## K2PtSe2 [Immm]
strained cells' levels (r2SCAN, without spin-orbit coupling) results
holes' deformation potential: 1.1 eV

## magnesium zirconium trioxide [R-3], temperature: 900, bands: hse06, carriers: holes, doping: 19
strained cells' levels (r2SCAN, without spin-orbit coupling) results
holes' deformation potential: 2.2 eV

## As4 Be2 Ge1 Sn1 [I-4]
strained cells' levels (r2SCAN, without spin-orbit coupling) results
holes' deformation potential: 2.4 eV

## Ag2 Ge1 Te4 Zn1 [I-4]
strained cells' levels (r2SCAN, without spin-orbit coupling) results
holes' deformation potential: 3.0 eV

## Be1 Se2 Zn1 [I-42d]
strained cells' levels (r2SCAN, without spin-orbit coupling) results
holes' deformation potential: 1.5 eV

## N3 P1 Th3 [R-3]
strained cells' levels (r2SCAN, without spin-orbit coupling) results
holes' deformation potential: 3.2 eV

## cubic BAs [F-43m]
strained cells' levels (r2SCAN, without spin-orbit coupling) results
holes' deformation potential: 4.5 eV

## Ba1 O7 Si2 Zn2 [Cmcm]
strained cells' levels (r2SCAN, without spin-orbit coupling) results
holes' deformation potential: 0.8 eV

## AgIn5Te8 [P-42m]
strained cells' levels (r2SCAN, without spin-orbit coupling) results
holes' deformation potential: 2.0 eV

## Bi2 Sr1 Te4 [R-3m]
strained cells' levels (r2SCAN, without spin-orbit coupling) results
holes' deformation potential: 3.0 eV

## Y3ScO6 [R3], temperature: 600, bands: hse06, carriers: holes, doping: 19
strained cells' levels (r2SCAN, without spin-orbit coupling) results
holes' deformation potential: 2.3 eV

## chalcopyrite CuBS2
strained cells' levels (r2SCAN, without spin-orbit coupling) results
holes' deformation potential: 0.8 eV

## MgCdZn2Te4 [I-4], temperature: 900, bands: hse06, carriers: holes, doping: 19
strained cells' levels (r2SCAN, without spin-orbit coupling) results
holes' deformation potential: 1.3 eV

## Cd2SnSiAs4 [I-4]
strained cells' levels (r2SCAN, without spin-orbit coupling) results
holes' deformation potential: 1.1 eV

## K2 Mg1 Sn1 Te4 [I-42m]
strained cells' levels (r2SCAN, without spin-orbit coupling) results
holes' deformation potential: 1.0 eV

## CuCdGaS3 [Cm]
strained cells' levels (r2SCAN, without spin-orbit coupling) results
holes' deformation potential: 1.4 eV

## Al1 Cu2 Ga1 Te4 [I-4]
strained cells' levels (r2SCAN, without spin-orbit coupling) results
holes' deformation potential: 1.8 eV

## Cd2 Mg1 O3 [P-3m1], temperature: 300, bands: hse06, carriers: holes, doping: 19
strained cells' levels (r2SCAN, without spin-orbit coupling) results
holes' deformation potential: 0.7 eV

## wurtzite-stannite Cu2CdSiSe4
strained cells' levels (r2SCAN, without spin-orbit coupling) results
holes' deformation potential: 1.7 eV

## wolframite indium orthotantalate
strained cells' levels (r2SCAN, without spin-orbit coupling) results
holes' deformation potential: 1.8 eV

## Br1 Sb1 Sr2 [R-3m]
strained cells' levels (r2SCAN, without spin-orbit coupling) results
holes' deformation potential: 1.9 eV

## Be1 P4 Si2 Zn1 [I-4], temperature: 600, bands: hse06, carriers: holes, doping: 19
strained cells' levels (r2SCAN, without spin-orbit coupling) results
holes' deformation potential: 2.0 eV

## chalcopyrite CuGaTe2 [I-42d], temperature: 600, bands: hse06, carriers: holes, doping: 19
strained cells' levels (r2SCAN, without spin-orbit coupling) results
holes' deformation potential: 2.2 eV

## La1 N2 P1 [C2/c]
strained cells' levels (r2SCAN, without spin-orbit coupling) results
holes' deformation potential: 1.7 eV

## chalcopyrite silver indium disulfide [I-42d]
strained cells' levels (r2SCAN, without spin-orbit coupling) results
holes' deformation potential: 2.8 eV

## kesterite CZGeS
strained cells' levels (r2SCAN, without spin-orbit coupling) results
holes' deformation potential: 1.9 eV

## Bi2 O1 Se2 [P4/nmm], temperature: 900, bands: hse06, carriers: holes, doping: 19
strained cells' levels (r2SCAN, without spin-orbit coupling) results
holes' deformation potential: 2.9 eV

## antimony orthophosphate [P2_1/m]
strained cells' levels (r2SCAN, without spin-orbit coupling) results
holes' deformation potential: 2.6 eV

## Na1 Te1 Tl1 [P4/nmm]
strained cells' levels (r2SCAN, without spin-orbit coupling) results
holes' deformation potential: 2.2 eV

## Cd1 Na2 S1 Te1 [P3m1]
strained cells' levels (r2SCAN, without spin-orbit coupling) results
holes' deformation potential: 1.9 eV

## Ba3 O1 P3 Ta1 [Pnma]
strained cells' levels (r2SCAN, without spin-orbit coupling) results
holes' deformation potential: 2.5 eV

## thallium indium sulfide-III
strained cells' levels (r2SCAN, without spin-orbit coupling) results
holes' deformation potential: 2.5 eV